HSE12s gives MoGeO₂ (R3̄m, No. 166) (-3% strain applied along the [112̄0] axis) a DOS near EF (about ±0.2 eV) of 0.281 states/eV per atom, a mean carrier speed at the Fermi energy of 6.769 10⁵ m/s and a uniaxial stress σ (positive in tension) of -5.960 GPa.